Computed values

According to DFT (r2SCAN), dilute titanium replacing molybdenum in MoN (P63/mmc, no. 194) has a solution energy at the solubility limit of -0.65 eV and a change in volume on solute incorporation of -1.5 Å³ per solute atom.